First-principles data

P2Rh2SSe (space group P21) was studied in PET-OMAD-S+D3(BJ) (machine-learned potential), where its Voigt–Reuss–Hill shear modulus equals 102.5 GPa, its Hill-averaged Young's modulus equals 257.0 GPa, its highest zone-center phonon frequency of the computed cell equals 431.1 cm-1, its mixing enthalpy with respect to P213 RhPSe and P213 RhPS equals 13.73 meV atom⁻¹, its Hill-averaged Poisson ratio equals 0.254 and its polycrystalline longitudinal sound velocity equals 6.663 km/s. Within r2SCAN, the (111) surface of Cs2TcBr6 (space group Fm-3m) (12.1 Å film) is found to have a DOS within ~0.2 eV of E_F of 1.592 states/eV per atom. Within PBEsol, InMg5(10-10) (space group R32) (6.3 Å thick film) is found to have a work function φ of 3.5 eV. Within PBEsol+DMFT, Hf3Mn2Pd (space group P4/mmm) is found to have a highest long-lived on-site d-electron moment in the paramagnetic (PM) phase of 0.261 Bohr magnetons, a largest instantaneous d-electron local moment of 1.798 Bohr magnetons and a m*/m_band of 1.268. La3Y2ScTe6 (space group C2/m) was studied in AM05, where its DOS within ~0.4 eV of E_F equals 0.677 states/eV per atom. Within HSE06, AgGaSc(10-10) (space group P-62m) (19.2 Å thick film) (remark: doubtful: it includes the strain energy of another functional's geometry) is found to have a surface energy per unit area of 1.4 J/m². Within LDA, AsLaPt (space group P63/mmc) is found to have a DOS within ~0.4 eV of E_F of 0.369 states/eV per atom. Within HSE12s, neutral Tl on the Sc site in BSc3Tl (space group Pm-3m) (35-atom simulation cell) is found to have a DOS within ~0.4 eV of E_F of 0.516 states/eV per atom. A neutral Zn vacancy (site 2 of 3) in CdZn5O6 (space group C222) (24-atom cell, from the pure elements) was studied in PBEsol, where its formation energy equals 5.4 eV. Ta5WCN5 (space group Pm) was studied in r2SCAN, where its DOS within ~0.4 eV of E_F equals 0.143 states/eV per atom. Within PBEsol, a neutral Cl vacancy (4-fold site) in RbBeCl3 (space group C2/m) (30-atom cell) is found to have a M_tot per cell of 1 Bohr magnetons and a maximum atom-resolved spin moment of 0.173 Bohr magnetons. Zr substituting for Hf (site 2 of 4) in Hf4S3Se4Te (space group P3m1) (6.25% Zr) was studied in optB88-vdW (remark: doubtful: the k-mesh, or the interpolation on it, may be too coarse), where its DOS within ~0.4 eV of E_F equals 0.169 states/eV per atom. Within r2SCAN+D3(BJ), an ultrathin sheet of CaO6S2 (space group R3) (1-layer-thick film) is found to have a formation energy from the elements of -1.9 eV per atom. Ru2IrSi3 (space group P4/mmm) was studied in TPSS, where its DOS within ~0.4 eV of E_F equals 0.542 states/eV per atom. Within SevenNet-0 (machine-learned potential), Co2Ge2La2N(010) (space group C2/m) (9.8 Å thick film) is found to have a surface energy per unit area of 1.0 J/m². Within r2SCAN, Fe2S3 (space group R-3c) is found to have a formation energy from the elements of -0.4 eV per atom. A neutral Te vacancy (site 2 of 2) in a sheet of ordered MoSe1.6Te0.4 (30-atom simulation cell) was studied in GFN1-xTB (tight binding), where its theoretical largest E_g near the Fermi energy equals 0.537 eV and its theoretical highest occupied to lowest unoccupied eigenvalue gap equals 0.537 eV. CuNi2Ru (space group P4/mmm) was studied in OFR2 (remark: doubtful: it includes the strain energy of another functional's geometry), where its formation energy from the elements equals 0.1 eV per atom. Al3RuTa2(10-10) (space group P63/mmc) (13.3 Å thick film) was studied in r2SCAN, where its DOS within ~0.2 eV of E_F equals 0.595 states/eV per atom. Within PET-MAD-S 1.6 (machine-learned potential), HfMgSb (space group P4/nmm) is found to have a bulk modulus B_0 of 71 GPa. Within MACE-MPA-0 (machine-learned potential), Ag at the Ge position in GeO8Zr3 (space group I-42m) (1 of 4 replaced) is found to have an energy of substitution of 7.4 eV. A (101)-oriented surface of powellite (calcium molybdenum oxide) (14.2 Å thick film) was studied in HISS, where its electron affinity equals 2.0 eV. Within HSE06, neutral interstitial S in AgPd3S4 (space group P42/m) (32-atom simulation cell) is found to have a theoretical largest E_g near the Fermi energy of 0.431 eV and a theoretical highest occupied to lowest unoccupied eigenvalue gap of 0.000 eV. Within HSE06, CsLiCu2Br4 (space group I222) is found to have a theoretical energy gap of 3.8 eV. Mo4NbTa2Ti (space group R-3m) was studied in HSE06 (remark: doubtful: it includes the strain energy of another functional's geometry), where its formation energy from the elements equals -0.1 eV per atom. A neutral Sb vacancy (site 2 of 3) in B6P2AsSb3 (space group P3m1) (48-atom cell, from the pure elements) was studied in PBEsol, where its formation energy equals 4.4 eV. Within HSE06, Ba3CaN2Sb2Zn2 (space group Pm) is found to have a mixing enthalpy with respect to P21/m Ca2ZnNSb and P21/m Ba2ZnNSb of 14.94 meV atom⁻¹. Within HSE06+D3(BJ), Hf3ZrS8 (space group Cm) is found to have a theoretical energy gap of 1.8 eV. Cd3S2Te3Zn2 (space group Imm2) was studied in PET-OMAD-S (machine-learned potential) (remark: without LO-TO splitting), where its maximum zone-center phonon frequency (no LO-TO splitting) equals 267 cm-1. Within vdW-DF3-opt2, P2RhRuSr(100) (space group I-4m2) (7.9 Å thick film) is found to have a DOS within ~0.2 eV of E_F of 0.520 states/eV per atom. Within HSE06, neutral interstitial Se in AsCu3Se4 (space group Pmn21) (pure-element reservoirs, 32-atom supercell) (remark: doubtful: it includes the strain energy of another functional's geometry) is found to have a formation energy of 2.6 eV. Within r2SCAN, a slab model of the (10-11) surface of In2Ti3 (approximately 8 Å thick, {411} in cubic notation, with aluminum replacing the outermost indium) is found to have a total magnetic moment per atom of 0.6 Bohr magnetons per atom.